1. reaction Ru(Me-amd)2(CO)2* → Ru(CH3NC(CH3)NCH2)(Me-amd)(CO)2* + H* on Ru(10-15) precovered with 5.9 CO per nm², 1.69 nm² cell, Me-amd: N,N'-dimethylacetamidinate: rev-vdW-DF2 (remark: this method missed its lab check on clean surfaces' barriers; any barrier to entering the layer is left out) E$_{TS}$ relative to the gas-phase reactant -4.37 eV